{"compound": "amorphous SiC (atomic ratio Si:C = 73:27, mass density 2.199 g cm⁻³)", "method": "r²SCAN+rVV10", "remark": "a learned potential made the glass", "harmonic lattice specific heat C_V at 100 K [J/g·K]": 0.251, "harmonic lattice specific heat C_V at 150 K [J/g·K]": 0.428, "harmonic lattice specific heat C_V at 200 K [J/g·K]": 0.569, "harmonic lattice specific heat C_V at 250 K [J/g·K]": 0.675, "harmonic lattice specific heat C_V at room temperature [J/g·K]": 0.753, "harmonic lattice specific heat C_V at 400 K [J/g·K]": 0.856}